Task: estimate the r2SCAN on HSE06 geometries result for a Tc-on-Al substitution (TcAl) in corundum (Al$_2$O$_3$) (charge +3, spin 1/2, about C1 symmetry, nucleus: Al with 6 O at 1.79 to 2.11 Å, 2.91 Å from the atom with the most spin).
Answer: quadrupole coupling eQVzz/h of ²⁷Al -3.89 MHz and net spin on the atom (in its Voronoi cell) 0.006 electrons

Q: What does DD-PBE0 on HSE06 geometries give for a Zn-on-Al substitution adjacent to a Mg-on-Al substitution (ZnAl–MgAl) in AlN (charge 0, spin 1, about Cs symmetry, nucleus: Al with 4 N at 1.84 to 1.92 Å, 3.84 Å from the atom with the most spin, mean of 2 alike)?
A: The quadrupole coupling eQVzz/h of ²⁷Al is 5.66 MHz and the net spin on the atom (in its Voronoi cell) is -0.002 electrons.